We ran ωB97X-D3(BJ) on gaseous SnI2 (name: tin diiodide) and found that its center-to-ligand Sn-I separation is 2.670 angstrom and its angle subtended at Sn by two I atoms is 99 deg.